amorphous Si₂N₂O slab with 1.7 NH₂/nm², 3.4 OH/nm² and 3.4 NH/nm² on its surface, surface N atom (bonded to 2 H and Si, and to Zr of the adsorbate; level with the adsorbate-free surface's top heavy atom; one of 2 alike) beside intact adsorbed ZrCl4, adsorbed at an areal density of 0.85/nm² by r²SCAN on r²SCAN+rVV10 geometries (remark: one small patch, and a learned potential made the glass; the surface is metastable, as it has a lower form) -> N Bader charge (ground state) -1.62 e, Bader charge of N with the core hole (hole charge included) -1.43 e
β-Si3N4(0001) with 6.0 NH2 and 6.0 NH per nm², surface N atom (bonded to H and Si, and to Si of the adsorbate; donating an H bond to N; level with the adsorbate-free surface's top heavy atom) beside the adsorbed product of the step N-H* + SiI4 → N-SiI3* + HI, coverage 0.67 per nm² by r²SCAN on r²SCAN+rVV10 geometries (remark: the product may have lower forms) -> N Bader charge (ground state) -2.04 e, Bader charge of N with the core hole (hole charge included) -1.61 e
gallium mononitride, copper-for-gallium substitution, charge -2, atom: N with 3 Ga at 1.88 Å and 1 Cu at 2.08 Å, 2.1 Å from the defect by r²SCAN -> net Bader charge on N in the ground state -1.59 e, N Bader charge variation ΔQ with respect to the perfect lattice 0.02 e
fluorinated monoclinic HfO2(-111), with 18.3 F per nm², N atom (bonded to 3 H, and to Hf of the surface; donating an H bond to F) of intact adsorbed NH3, coverage 0.76 per nm² by r²SCAN on r²SCAN+rVV10 geometries (remark: the surface is metastable, as it has a lower form; a bond of the surface opens) -> N Bader charge (ground state) -1.29 e, Bader charge of N with the core hole (hole charge included) -1.32 e, adsorbate's uptake of Bader electrons in response to core ionisation (overstates the charge transfer) 0.18
pristine TiN (100) facet, N atom (in C9H17N2Zr; bonded to 2 C and Zr, and to Ti of the surface; one of 2 alike) of the adsorbed product of the step ZrCp(NMe2)3 → Zr(C5H5)(NMe2)2* + NMe2*, adsorbed at an areal density of 0.86/nm² by r²SCAN on r²SCAN+rVV10 geometries (remark: the program warned about the relaxation's electronic state; the product may have lower forms) -> N Bader charge (ground state) -1.32 e, Bader charge of N with the core hole (hole charge included) -1.23 e, adsorbate's uptake of Bader electrons in response to core ionisation (overstates the charge transfer) 0.71